Relaxed structures from a DFT study of an O vacancy near the interface of HfO2/SiO2 on Si(110)

They can include metastable forms and reference structures, such as a clean host or a free molecule. Learned potentials proposed many of the starting structures, and made any amorphous part.

A periodic cell (H8Hf68O259Si244), relaxed in HSE06:
579
Lattice="10.8885 11.549 0 -10.8885 11.549 0 -0.6497 0.8591 35.8661" pbc="T T T"
Si 2.4 5.852 0.187
Si 2.398 17.404 0.189
Si -2.869 6.001 0.294
Si 1.178 7.907 0.333
Si -4.178 7.975 0.276
Si 6.71 7.976 0.274
Si -8.345 9.862 0.257
Si 2.546 9.86 0.256
Si -2.985 10.036 0.348
Si -2.87 17.551 0.288
Si 1.176 19.458 0.333
Si 7.901 10.039 0.35
Si -4.123 15.51 0.36
Si 6.765 15.513 0.368
Si -4.387 11.928 0.536
Si 6.5 11.931 0.536
Si -2.78 13.597 0.529
Si 8.106 13.6 0.537
Si -8.299 13.684 0.481
Si 2.589 13.685 0.479
Si 1.112 3.94 0.554
Si -9.655 11.774 0.572
Si 1.235 11.772 0.569
Si 1.111 15.49 0.554
Si 3.928 5.962 2.091
Si 3.926 17.512 2.093
Si -5.584 7.907 2.194
Si 5.304 7.907 2.193
Si -7.001 9.798 2.23
Si 3.888 9.798 2.23
Si -1.55 5.98 2.283
Si -0.166 7.917 2.293
Si -1.558 9.853 2.275
Si -5.535 15.617 2.28
Si 5.351 15.617 2.284
Si -1.551 17.528 2.279
Si -0.168 19.466 2.293
Si -1.56 21.402 2.277
Si -1.449 2.099 2.434
Si -5.708 11.753 2.41
Si 5.178 11.754 2.41
Si -1.449 13.646 2.429
Si -6.955 13.726 2.387
Si 3.931 13.727 2.387
Si -0.123 0.17 2.461
Si -0.194 4.056 2.457
Si -0.121 11.719 2.458
Si -0.195 15.605 2.456
Si 2.591 5.987 4.118
Si 2.589 17.536 4.119
Si -2.882 5.996 4.214
Si -4.271 7.893 4.168
Si 1.189 7.891 4.215
Si 6.617 7.893 4.167
Si -8.322 9.794 4.202
Si -2.895 9.808 4.213
Si 2.567 9.794 4.203
Si 7.992 9.808 4.214
Si -4.248 11.733 4.247
Si 6.639 11.734 4.247
Si -4.228 15.621 4.23
Si 6.66 15.621 4.232
Si -2.882 17.545 4.212
Si 1.188 19.44 4.214
Si 1.208 4.09 4.314
Si -9.641 11.733 4.311
Si 1.247 11.733 4.31
Si -8.347 13.707 4.272
Si -2.906 13.668 4.263
Si 2.539 13.707 4.272
Si 7.982 13.669 4.266
Si 1.206 15.639 4.313
Si -1.53 5.987 6.141
Si 3.914 5.978 6.095
Si -5.61 7.89 6.1
Si 5.278 7.89 6.098
Si -6.954 9.812 6.128
Si -1.53 9.809 6.144
Si 3.935 9.813 6.128
Si -5.611 11.747 6.149
Si 5.277 11.748 6.149
Si -5.604 15.611 6.135
Si 5.283 15.612 6.135
Si -1.53 17.536 6.139
Si 3.913 17.527 6.095
Si -1.531 21.359 6.144
Si -1.523 2.129 6.181
Si -0.168 4.067 6.222
Si -0.15 7.893 6.152
Si -0.17 11.741 6.162
Si 10.719 11.741 6.162
Si -6.955 13.685 6.157
Si -1.523 13.678 6.18
Si 3.933 13.685 6.157
Si -0.168 15.616 6.222
Si -0.151 19.442 6.151
Si -2.902 5.984 8.041
Si -4.28 7.889 8.03
Si 6.608 7.89 8.027
Si -9.662 11.744 8.028
Si 1.225 11.744 8.027
Si -2.903 17.533 8.04
Si 1.208 4.051 8.14
Si 2.577 5.965 8.064
Si 1.229 7.904 8.06
Si -8.307 9.823 8.063
Si -2.916 9.808 8.06
Si 2.582 9.824 8.063
Si 7.972 9.809 8.061
Si -4.258 11.752 8.065
Si 6.631 11.753 8.065
Si -8.317 13.682 8.072
Si -2.891 13.679 8.104
Si 2.571 13.681 8.072
Si 7.998 13.68 8.106
Si -4.253 15.601 8.059
Si 1.208 15.6 8.139
Si 6.636 15.601 8.059
Si 2.576 17.514 8.063
Si 1.228 19.453 8.059
Si -1.474 5.998 9.9
Si 5.244 7.887 9.947
Si -0.193 11.729 9.863
Si -1.475 17.546 9.899
Si -0.192 23.278 9.863
Si -1.485 2.123 10.011
Si 3.913 5.933 10.028
Si -5.645 7.887 9.95
Si -0.139 7.918 9.964
Si -6.982 9.826 10.027
Si -1.537 9.817 9.968
Si 3.907 9.827 10.027
Si -5.626 11.753 9.973
Si 5.265 11.753 9.975
Si -6.998 13.687 10.019
Si -1.487 13.672 10.011
Si 3.891 13.686 10.018
Si -5.585 15.578 9.999
Si 5.303 15.578 9.997
Si 3.912 17.481 10.025
Si -0.141 19.467 9.962
Si -1.538 21.366 9.968
Si -0.163 4.072 10.068
Si -0.165 15.621 10.067
Si -9.769 11.732 11.748
Si 1.118 11.731 11.747
Si -2.802 6.001 11.787
Si -4.187 7.88 11.774
Si 6.703 7.881 11.768
Si -4.227 11.769 11.847
Si 6.667 11.768 11.846
Si -8.523 13.717 11.845
Si 2.364 13.717 11.843
Si -4.036 15.573 11.793
Si 6.856 15.574 11.787
Si -2.805 17.548 11.785
Si 1.241 7.865 11.871
Si -2.861 9.827 11.925
Si 8.034 9.825 11.929
Si 1.239 19.415 11.869
Si 2.542 5.938 11.982
Si -8.374 9.842 11.96
Si 2.514 9.842 11.961
Si -2.79 13.606 11.97
Si 8.103 13.608 11.971
Si 2.54 17.489 11.977
Si 1.027 4.069 12.122
Si 1.026 15.618 12.119
Si -5.517 15.65 13.518
Si 5.372 15.652 13.506
Si -5.742 11.98 13.6
Si 5.15 11.981 13.596
Si -7.053 13.893 13.59
Si 3.839 13.892 13.581
Si -5.506 8.008 13.672
Si 5.382 8.009 13.664
Si -6.798 9.918 13.733
Si 4.092 9.92 13.731
Si -0.141 11.711 13.691
Si -0.14 23.269 13.693
Si -1.612 5.993 13.791
Si 4.073 6.007 13.79
Si -0.086 7.783 13.773
Si -1.407 9.687 13.823
Si -1.614 17.541 13.788
Si 4.071 17.556 13.782
Si -0.085 19.328 13.774
Si -1.399 21.24 13.831
Si -1.681 1.9 14.104
Si -0.453 3.989 14.137
Si -1.676 13.445 14.097
Si -0.457 15.536 14.133
O -9.666 11.886 14.661
O 1.216 11.864 14.666
H 5.864 12.23 14.849
H -2.603 6.203 14.883
O 6.355 8.346 14.94
H -5.022 12.226 14.85
H -2.604 17.75 14.88
O -4.545 8.337 14.963
O -7.595 14.335 15.116
O 3.298 14.333 15.107
O 0.814 7.807 15.181
O -5.255 15.507 15.185
O 5.637 15.511 15.172
O 0.82 19.333 15.179
O 3.514 5.478 15.281
O -2.145 9.329 15.26
O 3.511 17.024 15.27
O -2.141 20.883 15.265
O -7.053 9.692 15.356
O 3.852 9.693 15.357
O -2.642 13.024 15.392
O 8.235 13.03 15.387
O 0.237 4.232 15.643
O 0.224 15.764 15.645
Si -6.777 15.583 15.832
Si 4.116 15.583 15.819
Si -3.616 9.229 15.929
Si 7.269 9.24 15.92
O -4.032 10.791 16.109
O 6.849 10.797 16.104
Si -9.64 11.534 16.225
Si 1.249 11.536 16.234
O 0.432 21.695 16.333
O 0.419 10.157 16.379
Si 0.907 20.166 16.549
Si 0.906 8.625 16.559
Si -3.262 12.133 16.622
Si 7.603 12.152 16.629
Si -7.461 9.896 16.883
Si 3.435 9.899 16.881
O -8.199 11.34 16.913
O 2.696 11.341 16.908
O -10.387 12.679 17.02
O 0.527 12.703 17.019
Si -0.137 4.498 17.181
O 2.402 8.675 17.173
Si -0.152 16.04 17.18
O 2.397 20.219 17.179
O -1.491 5.38 17.35
O 7.174 8.486 17.33
O -1.514 16.911 17.341
O -3.691 8.497 17.35
O -6.839 15.467 17.421
O 4.053 15.477 17.407
O -4.343 12.964 17.522
O 6.532 12.978 17.521
O -2.088 11.656 17.634
O 8.793 11.655 17.616
O -0.062 8.031 17.679
O -0.078 19.598 17.666
O -0.468 3.162 18.018
O 1.051 5.253 17.983
O -0.462 14.71 18.038
O 1.027 16.816 17.971
O -6.378 9.906 18.085
O 4.504 9.907 18.096
Si 0.472 1.924 18.397
Si 0.501 13.485 18.406
O -3.832 5.894 18.643
O -3.847 17.431 18.637
Si -2.245 5.751 18.706
Si -2.258 17.302 18.697
O -8.957 13.855 19.004
O 1.955 13.88 19.016
Si -4.361 13.353 19.102
Si 6.317 13.365 19.127
O -1.917 18.877 19.144
O -1.897 7.322 19.169
Hf -4.021 7.945 19.181
Si -0.402 8.003 19.235
Hf -4.045 19.488 19.158
Si -0.423 19.565 19.221
O -3.579 14.72 19.335
Hf -7.237 15.254 19.334
Hf 3.69 15.302 19.322
O 7.23 14.694 19.371
Hf -1.745 11.139 19.486
Hf 9.074 11.177 19.48
O -0.119 1.026 19.643
Si 1.248 5.54 19.586
Si -6.652 9.491 19.649
O -0.073 12.559 19.642
Si 1.237 17.098 19.571
O -6.102 7.917 19.675
O 4.76 7.903 19.659
Si 4.205 9.476 19.65
O -5.871 13.602 19.742
O 2.833 5.562 19.818
O 7.697 9.628 19.85
O 2.826 17.111 19.787
O -3.147 9.63 19.882
O 0.597 6.983 19.978
O -0.498 9.442 19.966
O -3.604 12.172 19.964
O 7.225 12.165 19.962
O 0.585 18.545 19.958
O -0.54 20.997 19.963
O -1.897 4.966 20.078
O -8.138 9.813 20.137
O 2.721 9.813 20.138
O -1.898 16.542 20.08
O 0.575 4.369 20.464
O 0.58 15.939 20.475
O -5.875 16.32 20.5
O 5.025 16.364 20.487
Hf -3.896 4.543 20.715
O -5.626 10.144 20.708
O 5.204 10.114 20.742
Hf -3.897 16.104 20.716
O -4.172 6.74 21.017
O -4.201 18.27 21.003
Hf -9.283 13.012 21.068
Hf 1.663 12.98 21.068
O 3.152 14.409 21.06
O -7.888 14.493 21.122
Hf 4.484 6.633 21.406
Hf 4.517 18.219 21.44
O -1.83 11.302 21.523
O 9.022 11.295 21.536
Hf -3.955 10.777 21.593
Hf 6.897 10.767 21.561
O -7.719 12.035 21.799
Hf -0.792 4.632 21.916
O 3.201 12.017 21.877
Hf -0.791 16.245 21.917
O 3.091 7.959 22.021
O -10.17 11.205 21.987
O 0.748 11.201 21.975
Hf -6.295 13.652 21.968
O 3.108 19.535 22.031
O -1.328 7.477 22.102
Hf -8.404 10.007 22.143
O -4.494 14.611 22.057
O 6.371 14.624 22.083
O -1.342 18.979 22.091
Hf -0.876 9.454 22.234
Hf 2.507 9.988 22.159
Hf 4.605 13.653 22.152
Hf -0.914 20.978 22.207
O -2.797 5.03 22.519
O -2.821 16.579 22.517
O -3.078 9.234 22.609
O -5.229 12.008 22.62
O -3.103 20.747 22.551
O -1.454 2.858 22.688
O 5.676 11.971 22.663
O -1.416 14.462 22.706
O 1.002 2.164 22.819
O 3.393 5.57 22.787
Hf -3.131 7.133 22.803
O 1.056 13.716 22.793
O 3.404 17.146 22.789
Hf -3.162 18.676 22.798
O 0.941 20.333 22.921
O 0.504 5.547 22.979
O 0.962 8.789 22.957
O 0.532 17.11 22.987
O -5.265 7.412 23.112
O 5.601 7.376 23.103
Hf 10.131 12.413 23.236
Hf -0.734 12.454 23.218
Hf 1.778 6.968 23.445
Hf 1.782 18.543 23.444
O -7.128 14.433 23.715
Hf -3.301 14.469 23.741
O -7.106 10.026 23.766
O 3.798 9.99 23.793
Hf 7.584 14.443 23.757
O 3.719 14.502 23.754
O -1.066 10.526 23.89
O -2.645 12.544 23.85
O 8.242 12.531 23.933
O -1.112 22.02 23.884
O -4.912 16.234 24.458
O 5.951 16.247 24.466
Hf -6.878 16.384 24.527
Hf -6.003 8.509 24.627
Hf 4.893 8.453 24.634
O -4.608 10.134 24.628
Hf 4.983 11.614 24.608
Hf -5.92 11.689 24.571
Hf 3.996 16.459 24.565
O -2.557 6.71 24.749
O 6.305 10.077 24.657
Hf -8.98 13.84 24.731
O 3.332 7.09 24.83
O -4.821 13.42 24.8
O 6.005 13.423 24.769
Hf 1.912 13.867 24.757
O -2.562 18.286 24.751
O 3.341 18.667 24.826
O -10.684 12.682 25.006
O 0.198 12.735 24.997
O 2.092 4.272 25.265
O -7.757 12.326 25.258
O 3.148 12.34 25.258
O 2.079 15.85 25.299
O 0.692 6.794 25.357
Hf -2.607 10.536 25.387
Hf 8.296 10.518 25.431
O 0.694 18.36 25.356
O -2.964 3.511 25.649
O -2.934 15.073 25.647
Hf -3.75 5.451 26.011
O -5.031 7.088 26.006
O -1.214 9.184 25.962
Hf -3.738 16.992 26.015
O -5.029 18.627 26.017
O -1.16 20.754 26.022
Hf -1.09 7.314 26.11
Hf -1.086 18.875 26.11
O -1.983 12.02 26.45
O 8.912 12 26.492
O -6.373 9.238 26.6
O 4.511 9.229 26.611
O -5.636 11.811 26.634
O 3.897 5.412 26.659
O 5.278 11.813 26.652
Hf -4.443 13.897 26.742
Hf 6.403 13.903 26.729
O 3.874 16.991 26.68
Hf 1.762 5.674 26.8
Hf 1.731 17.249 26.837
O -9.285 13.601 26.882
O 1.601 13.598 26.892
Hf -0.095 12.079 27.04
O 7.372 9.831 27.096
O -3.52 9.871 27.066
Hf -10.972 12.066 27.054
O -6.477 14.115 27.202
O 4.385 14.121 27.213
O -2.304 6.128 27.323
O -2.3 17.688 27.324
O -9.149 10.836 27.384
O 1.734 10.837 27.37
Hf 3.25 12.349 27.416
Hf -7.632 12.353 27.41
O -4.653 15.825 27.412
O 6.206 15.836 27.399
Hf 4.456 7.336 27.48
Hf -6.426 7.354 27.476
O 0.15 4.681 27.573
O 2.444 7.542 27.61
O 0.135 16.21 27.582
O 2.454 19.117 27.615
Hf -5.16 10.22 27.917
Hf 5.726 10.196 27.933
O -0.133 7.429 27.977
O -0.092 18.93 27.966
Hf 1.117 9.041 28.271
Hf 1.115 20.592 28.275
Hf -6.488 15.733 28.428
Hf 4.391 15.75 28.436
O -0.412 1.755 28.486
O 2.463 4.557 28.474
O -0.495 10.461 28.478
O -4.055 13.174 28.509
O 6.834 13.238 28.505
O -0.427 13.309 28.476
O 2.449 16.11 28.491
O -0.493 22 28.497
Hf 1.039 3.052 28.699
Hf 1.032 14.597 28.71
O -5.529 8.516 28.944
Hf -1.118 5.68 28.98
O 5.348 8.499 28.956
O -6.599 11.44 29.012
O 4.29 11.438 29.014
Hf -1.125 17.223 28.983
O -5.99 17.609 29.045
O 4.898 17.625 29.046
O -8.252 13.387 29.262
O 2.627 13.376 29.269
O 8.041 11.325 29.632
O -2.635 4.637 29.735
O -2.836 11.3 29.674
O -2.64 16.181 29.741
Si -1.368 10.654 29.841
Si -1.394 22.203 29.838
Si 7.314 12.735 29.948
Si -3.575 12.709 29.966
O 0.19 4.342 30.134
O 1.741 8.959 30.077
O 0.184 15.893 30.142
O 1.729 20.507 30.083
O -6.21 14.841 30.328
O 4.668 14.855 30.331
O -1.733 20.746 30.344
O -1.655 9.189 30.357
O -1.157 6.756 30.64
Hf -5.527 7.235 30.648
Hf -6.787 12.687 30.59
Hf 4.103 12.693 30.59
O -2.559 13.751 30.636
O 8.34 13.756 30.634
O -1.161 18.321 30.627
Hf 5.351 7.216 30.657
O -0.46 11.498 30.87
O -4.861 12.457 30.901
O 6.031 12.474 30.885
O -0.495 23.035 30.883
O -3.664 7.576 31.045
Si -2.717 3.756 31.076
Si -2.724 15.298 31.081
O -3.678 19.09 31.074
Si -2.101 7.916 31.214
Si -2.119 19.463 31.215
O -6.907 8.401 31.379
O 3.982 8.391 31.39
Si 2.39 8.488 31.5
Si 2.39 20.037 31.5
O 0.415 2.317 31.645
O 0.421 13.871 31.646
Si 0.048 3.901 31.706
Si 0.045 15.453 31.713
Si -5.703 15.592 31.727
Si 5.19 15.605 31.726
O -6.068 17.136 31.72
O 4.841 17.153 31.717
O 1.783 7.048 31.92
O -4.106 15.455 31.889
O 6.787 15.456 31.881
O 1.792 18.593 31.92
O -1.5 4.096 32.112
O -7.601 11.778 32.125
O 3.302 11.779 32.13
Si -11.123 12.45 32.134
Si -0.22 12.452 32.133
O -1.505 15.639 32.117
O 1.101 4.662 32.662
O 1.991 9.522 32.661
O 1.097 16.213 32.669
O 1.991 21.064 32.667
O -1.887 8.33 32.763
O -6.462 14.651 32.831
O 4.431 14.667 32.833
O -1.882 19.888 32.757
O -1.602 12.656 32.94
O 9.278 12.668 32.946
Si -8.614 11.03 33.139
Si 2.285 11.032 33.14
O -10.034 11.787 33.105
O 0.869 11.796 33.109
Si 1.284 6.196 33.186
Si 1.286 17.748 33.189
O -0.183 6.615 33.684
O -0.182 18.171 33.681
Si -1.307 7.677 34.096
Si -1.307 19.233 34.092
O 2.269 6.41 34.477
Si -1.922 12.697 34.514
Si 8.964 12.704 34.52
Si -6.529 14.61 34.46
Si 4.362 14.618 34.461
O 2.269 17.962 34.48
O -8.151 10.941 34.702
O 2.745 10.936 34.703
O -2.473 6.894 34.893
H -5.727 8.803 34.949
H 5.161 8.806 34.948
O -2.712 11.332 34.909
O 8.177 11.337 34.913
O -2.736 14.038 34.937
O 8.152 14.044 34.945
O -8.07 14.62 34.944
O 2.821 14.625 34.944
O -2.475 18.449 34.885
O -0.627 8.826 35.009
O -5.848 13.244 35.016
O 5.043 13.251 35.014
O -5.766 15.958 34.961
O 5.123 15.965 34.966
O -0.628 20.379 35.01
O -0.505 1.249 35.243
O -0.505 12.793 35.241
H -0.483 4.623 35.284
H -0.484 16.176 35.283
